DFT results

1. WSeS (space group P-1), Bi substituting for Se (site 1 of 2), 1 in 8: PBE+D3(BJ) ΔE_sub 2.4 eV